First-principles data

gas-phase dissociative ionization e⁻ + MoCpMe(CO)3 → MoCp(CO)3⁺ + CH3 + 2 e⁻ / B2GP-PLYP-D3(BJ)//ωB97X-D3(BJ) (remark: not checked against measurements) / thermochemical threshold E_th(0 K) 9.30 eV
gas-phase electron-impact dissociative ionization SiHI + e⁻ → H⁺ + SiI + 2e⁻ / CCSD(T)//ωB97X-D3(BJ) (remark: not checked against measurements) / thermochemical threshold E_th(0 K) 16.64 eV
gas-phase dissociative ionization e⁻ + CuCp(PF3) → Cu(PF3) + Cp⁺ + 2 e⁻ / r²SCAN-D4//ωB97X-D3(BJ) (remark: not checked against measurements) / thermochemical threshold E_th(0 K) 12.12 eV
gas-phase reaction e + PH → P⁺ + H + 2e / ωB97M-V//ωB97X-D3(BJ) (remark: not checked against measurements) / thermochemical threshold E_th(0 K) 13.35 eV
gas-phase ion-pair formation e⁻ + GeMe2Et → GeMeEt⁺ + CH3⁻ + e⁻ / ωB97M-V//ωB97X-D3(BJ) (remark: not checked against measurements) / thermochemical threshold E_th(0 K) 9.65 eV
gas-phase dissociative electron attachment e⁻ + Rh(acac)2 → Rh(acac) + acac⁻, acac: acetylacetonato / PBE0-D3(BJ)//ωB97X-D3(BJ) (remark: not checked against measurements; a ground state's spin is unsure) / thermochemical threshold E_th(0 K) 1.34 eV
gas-phase ion-pair formation e⁻ + InMe(dmae) → InMe⁻ + dmae⁺ (rearranged) + e⁻, dmae: 2-dimethylaminoethoxo / B2GP-PLYP-D3(BJ)//ωB97X-D3(BJ) (remark: not checked against measurements) / thermochemical threshold E_th(0 K) 7.12 eV
gas-phase ion-pair formation e⁻ + Sn(allyl)Cl3 → Sn(allyl)Cl2⁺ (rearranged) + Cl⁻ + e⁻ / ωB97M-V//ωB97X-D3(BJ) (remark: not checked against measurements) / thermochemical threshold E_th(0 K) 7.18 eV
gas-phase dissociative ionization e⁻ + HfCp(OMe)3 → Hf(OMe)3⁺ + Cp + 2 e⁻ / PBE0-D3(BJ)//ωB97X-D3(BJ) (remark: not checked against measurements) / thermochemical threshold E_th(0 K) 10.03 eV
gas-phase dissociative ionization e⁻ + thd → (CH3)3CCCHC(O)C(CH3)3 + O⁺ + 2 e⁻, parent molecule: the neutral radical of the 2,2,6,6-tetramethyl-3,5-heptanedionato ligand / r²SCAN-D4//ωB97X-D3(BJ) (remark: not checked against measurements) / thermochemical threshold E_th(0 K) 19.07 eV
dissociation of an isolated YO(OH) molecule into Y(OH) and O⁻ upon capture of a free electron / PBE0-D3(BJ)//ωB97X-D3(BJ) (remark: not checked against measurements) / thermochemical threshold E_th(0 K) 4.79 eV
gas-phase ion-pair formation e⁻ + Ir(PMe3) → Ir⁻ + PMe3⁺ + e⁻ / r²SCAN-D4//ωB97X-D3(BJ) (remark: not checked against measurements) / thermochemical threshold E_th(0 K) 8.87 eV
the gas-phase dissociative ionization e⁻ + ZnCpCl → ZnCl⁺ + Cp + 2 e⁻ / r²SCAN-D4//ωB97X-D3(BJ) (remark: not checked against measurements) / thermochemical threshold E_th(0 K) 11.88 eV
the gas-phase ion-pair formation e⁻ + AlH3(NHMe2) → AlH2(NHMe2)⁺ + H⁻ + e⁻ / r²SCAN-D4//ωB97X-D3(BJ) (remark: not checked against measurements) / thermochemical threshold E_th(0 K) 8.35 eV
neutral loss of CO on electron ionization of gaseous Co(CO)3 (products: Co(CO)2⁺ + CO + 2 e⁻) / B2GP-PLYP-D3(BJ)//ωB97X-D3(BJ) (remark: not checked against measurements; spin-contaminated) / thermochemical threshold E_th(0 K) 8.06 eV
gas-phase dissociative electron attachment e⁻ + TiCp2Cl2 → TiCp2Cl⁻ + Cl / PBE0-D3(BJ)//ωB97X-D3(BJ) (remark: not checked against measurements) / thermochemical threshold E_th(0 K) 2.30 eV